formula & symmetry & method & result \\
\hline
KNF5 & C2/m, #12 & r2SCAN+rVV10 & potassium electric field gradient (Vzz) 1.70 ×10²¹ V/m²; potassium electric field gradient (EFG) asymmetry parameter 0.51; absolute value of the nuclear quadrupole coupling constant of potassium 2.48 MHz; highest-frequency K NQR line 1.29 MHz; nitrogen electric field gradient (Vzz) -13.3 ×10²¹ V/m²; nitrogen electric field gradient (EFG) asymmetry parameter 0.02 \\
manganese metastannate (MnSnO3) & C2/c, #15 & r2SCAN+U & distance to the convex hull 77 meV per atom; crystallographic density Dx 5.56 g/cm³; E_form (SOC) -1.901 eV/atom \\